| Crystal | System | Functional | Remark | Result |
|---|---|---|---|---|
| H2O2 adsorbed on W(110), with half a layer of O in threefold hollows (2×1) | coverage 0.88 per nm², reacted: split into 2 × OH (on W), 1 O-O bond opened | vdW-DF2 | not checked against measurements; other products may be lower | reactive chemisorption energy, gas-phase reference (negative = exothermic) -5.25 eV |
| Si at the Σ7 (111) twist grain boundary in fcc Cu | substituting for Cu, 2.58 solute atoms per nm² | LAK + Landauer transport | the same calculation in r2SCAN missed its lab check on pure metals' clean boundaries; the solute changed the boundary's structure; may not be converged | ΔγGB (specific resistance change from the clean GB) 0.074 fΩ m²; specific resistance (resistance × area) 0.179 fΩ m²; mean electron reflection probability 16.6 %; ballistic Landauer conductance per unit area 0.9293 ×10¹⁵ S/m² |
| amorphous indium-gallium oxide (3:1 In:Ga) | In atom (bonded to 6 O at 2.08 to 2.45 Å), sample 7, generated by quenching, no defect introduced | HSE06 on r²SCAN geometries | such values missed their lab check, which had only other elements; a learned potential made the glass; the sign means little, as η is near 1 | C_Q(¹¹⁵In) -240 MHz |
| HCl* to Cl* + H* step over Si-terminated NbSi2(10-12) pre-covered by F at 13.7 per nm² | surface cell area 1.53 nm² | optB88-vdW//rev-vdW-DF2 | the same calculation in rev-vdW-DF2 missed its lab check on clean surfaces' barriers; the surface itself rearranges; the layer rearranges into a higher form than its reference, and a lower one may exist; may include a further rebuilding of the surface; the clean surface was searched harder than the layer; the clean surface's value is doubtful | ΔETS relative to the clean surface (gas-phase reference for both) 0.22 eV |
| diffusion of the pair of substitutional S and a vacancy on Ni sites along the (011) twin boundary in MnP-type NiSi | - | r²SCAN | not checked against measurements; a path might leave an antisite behind | activation energy for migration along [100] 2.44 eV; migration barrier along the easiest direction, referenced to bulk 0.28 eV; migration barrier in the easiest direction minus the bulk's, plus the segregation energy -0.47 eV |
| monoclinic Hf0.75Zr0.25O2, space group P21/c, doped with magnesium (3.12% of cation sites) and containing 1.56% compensating oxygen vacancies | fully relaxed, single Hf23Zr8MgO63 SQS | r²SCAN | not checked against measurements | average ion-clamped dielectric constant ε∞ 4.55 |
| reaction Ir(EtCp)(CO)2* → Ir(cyclo[C(CHCH3)CHCHCHCH])(CO)2* + H* on Ir(111) precovered with 1.9 (EtCp) per nm² | surface cell area 1.61 nm² | r²SCAN+rVV10//rev-vdW-DF2 | the same calculation in rev-vdW-DF2 missed its lab check on clean surfaces' barriers | ETS − E(gas-phase reactant) -2.98 eV; ΔETS relative to the clean surface (gas-phase reference for both) 0.62 eV |
| unmodified molybdenum (110) | ordered monolayer of the sulfonic acid C6H6O3S (R-SO3H → RSO3* + ½ H2, R = phenyl) | BEEF-vdW on rev-vdW-DF2 geometries | not checked against measurements; a small difference, which magnifies errors | incremental reaction energy per added molecule (3.58 → 4.09 nm⁻², negative if exothermic) -3.2 eV; incremental reaction energy per added molecule (4.09 → 4.77 nm⁻², negative if exothermic) -1.7 eV |
| InP | gallium-for-phosphorus substitution (GaP), charge -1, spin 1/2, about C1 symmetry, nucleus: In with 1 Ga at 2.52 Å and 3 P at 2.58 to 2.59 Å, 2.52 Å from the atom with the most spin | r²SCAN on HSE06 geometries | the isotropic part lacks core polarization; in a test radical the isotropic part was over 25% off the all-electron value | ¹¹⁵In isotropic hyperfine constant -100 MHz; ¹¹⁵In dipolar hyperfine coupling T (A∥ = A_iso + 2T) -1.62 MHz |
| gaseous AlF3(NCMe) | name: (acetonitrile)trifluoroaluminium | binary-encounter-Bethe (BEB) theory on G0W0 levels//ωB97X-D3(BJ) | not checked against measurements | electron energy at the peak of the ionisation cross section 98 eV |
| oxygen interstitial near the heterointerface of an amorphous ZrO2 film on amorphous Al2O3 | located 4.3 Å inside the amorphous ZrO2 layer from interface 1, coordinated by 1 O + 2 Zr at charge +2 and by 3 Zr at charge -2 | TASK | one site in one model; shallow levels aren't counted; its depth differs with its charge | preferred charge state for a Fermi level at the valence band top of amorphous ZrO2 0.00 e; stable charge state at the CBM of amorphous ZrO2 -2 e |
| amorphous In2O3 capped with amorphous HfO2 | Al on In's site with added H (charge +1; 3.5 Å into the amorphous In2O3 from the interface; nearest its centre are O at 1.5 Å, Al at 1.6 Å and H at 1.6 Å) in a stack | PBEsol on HSE06 geometries | atoms' shifts narrowly missed their lab check; one small model of the interface; includes a wider rearrangement of the stack | initial-state In 3d core-electron binding energy shift (ΔCEBE) induced by the defect on one atom lying 4.1 Å from its centre, the higher in value of 2 classes at that radius 0.33 eV; initial-state shift in the 3d binding energy of one indium atom caused by the defect centered 4.3 Å away 0.13 eV; initial-state shift in the 1s binding energy of one oxygen atom caused by the defect centered 4.3 Å away 0.09 eV; initial-state shift in the 3d binding energy of one indium atom caused by the defect centered 4.4 Å away 0.08 eV; initial-state shift in the 1s binding energy of one oxygen atom caused by the defect centered 4.4 Å away 0.05 eV |